## Ag<sub>3</sub>Bi<sub>3</sub>ZrS<sub>8</sub> [R-3m, rhombohedral]
r2SCAN shifted to the HSE06 gap results
theoretical E<sub>onset</sub> − E<sub>g</sub>: 0.63 eV
direct absorption onset at α = 10 μm⁻¹: 2.21 eV
direct optical absorption coefficient α at λ = 589 nm: 3.6 per μm
maximum theoretical PV efficiency for a 0.5-micrometer-thick absorber (direct absorption only): 14.0 %

## RbAg<sub>2</sub>MnCl<sub>8</sub> [P-1, triclinic]
r2SCAN+U+rVV10 shifted to the HSE06 gap results
theoretical E<sub>onset</sub> − E<sub>g</sub>: 0.01 eV
direct absorption onset at α = 10 μm⁻¹: 1.60 eV
maximum theoretical PV efficiency for a 0.5-micrometer-thick absorber (direct absorption only): 32.7 %

## La<sub>2</sub>MgZnSe<sub>5</sub> [Cmc2<sub>1</sub>, orthorhombic]
r2SCAN shifted to the HSE06 gap results
theoretical E<sub>onset</sub> − E<sub>g</sub>: 0.41 eV
direct absorption onset at α = 10 μm⁻¹: 3.09 eV
direct optical absorption coefficient α at λ = 589 nm: 0.85 per μm
maximum theoretical PV efficiency for a 0.5-micrometer-thick absorber (direct absorption only): 16.2 %

## CdPuO<sub>4</sub>(OH)<sub>2</sub> [P1, triclinic]
r2SCAN shifted to the HSE06 gap with spin–orbit coupling results
theoretical E<sub>onset</sub> − E<sub>g</sub>: 0.02 eV
direct absorption onset at α = 10 μm⁻¹: 2.59 eV
direct optical absorption coefficient α at λ = 589 nm: 0.00 per μm
maximum theoretical PV efficiency for a 0.5-micrometer-thick absorber (direct absorption only): 14.5 %

## K<sub>2</sub>TeSe<sub>4</sub> [C2/m, monoclinic]
r2SCAN+rVV10 shifted to the HSE06 gap results
theoretical E<sub>onset</sub> − E<sub>g</sub>: 0.18 eV
direct absorption onset at α = 10 μm⁻¹: 1.98 eV
direct optical absorption coefficient α at λ = 589 nm: 12 per μm
maximum theoretical PV efficiency for a 0.5-micrometer-thick absorber (direct absorption only): 25.6 %

## Li<sub>8</sub>P<sub>2</sub>Se [Immm, orthorhombic]
r2SCAN shifted to the HSE06 gap results
theoretical E<sub>onset</sub> − E<sub>g</sub>: 0.76 eV
direct absorption onset at α = 10 μm⁻¹: 3.81 eV
direct optical absorption coefficient α at λ = 589 nm: 0.00 per μm
maximum theoretical PV efficiency for a 0.5-micrometer-thick absorber (direct absorption only): 4.5 %

## Sc<sub>2</sub>TeSe<sub>2</sub> [Immm, orthorhombic]
r2SCAN+rVV10 shifted to the HSE06 gap results
theoretical E<sub>onset</sub> − E<sub>g</sub>: 0.74 eV
direct absorption onset at α = 10 μm⁻¹: 2.26 eV
direct optical absorption coefficient α at λ = 589 nm: 2.0 per μm
maximum theoretical PV efficiency for a 0.5-micrometer-thick absorber (direct absorption only): 12.0 %

## KTlPb<sub>2</sub>Cl<sub>8</sub> [P2/m, monoclinic]
r2SCAN+rVV10 shifted to the HSE06 gap results
theoretical E<sub>onset</sub> − E<sub>g</sub>: 0.20 eV
direct absorption onset at α = 10 μm⁻¹: 2.88 eV
direct optical absorption coefficient α at λ = 589 nm: 0.00 per μm
maximum theoretical PV efficiency for a 0.5-micrometer-thick absorber (direct absorption only): 11.5 %

## Y<sub>4</sub>N<sub>2</sub>SeS<sub>2</sub> [C2/m, monoclinic]
r2SCAN shifted to the HSE06 gap results
theoretical E<sub>onset</sub> − E<sub>g</sub>: 1.03 eV
direct absorption onset at α = 10 μm⁻¹: 3.54 eV
direct optical absorption coefficient α at λ = 589 nm: 0.00 per μm
maximum theoretical PV efficiency for a 0.5-micrometer-thick absorber (direct absorption only): 4.3 %

## K<sub>2</sub>Au<sub>2</sub>PaTe<sub>4</sub> [C2/m, monoclinic]
r2SCAN+rVV10 shifted to the HSE06 gap results
theoretical E<sub>onset</sub> − E<sub>g</sub>: 0.29 eV
direct absorption onset at α = 10 μm⁻¹: 2.45 eV
direct optical absorption coefficient α at λ = 589 nm: 7.2 per μm
maximum theoretical PV efficiency for a 0.5-micrometer-thick absorber (direct absorption only): 24.2 %

## FrK<sub>2</sub>Cu<sub>3</sub>As<sub>2</sub> [R-3m, rhombohedral]
r2SCAN+rVV10 shifted to the HSE06 gap results
theoretical E<sub>onset</sub> − E<sub>g</sub>: 0.11 eV
direct absorption onset at α = 10 μm⁻¹: 2.43 eV
direct optical absorption coefficient α at λ = 589 nm: 3.3 per μm
maximum theoretical PV efficiency for a 0.5-micrometer-thick absorber (direct absorption only): 22.4 %

## Ba<sub>3</sub>BiRuIrO<sub>9</sub> [Cc, monoclinic]
r2SCAN shifted to the HSE06 gap results
theoretical E<sub>onset</sub> − E<sub>g</sub>: 0.00 eV
direct absorption onset at α = 10 μm⁻¹: 1.68 eV
direct optical absorption coefficient α at λ = 589 nm: 11 per μm
maximum theoretical PV efficiency for a 0.5-micrometer-thick absorber (direct absorption only): 31.6 %